DFT results

an O vacancy with added NH near the interface of Al2O3 on As-terminated In0.5Ga0.5As(001) (interface 1 (upper In0.5Ga0.5As(001), As-terminated, against Al2O3) + 1.0 Å into a-Al2O3) was studied in DFT-r2SCAN (remark: one site in one model; shallow levels aren't counted), where its charge state with the lowest formation energy at every Fermi level in the In0.5Ga0.5As gap equals 0.00 e.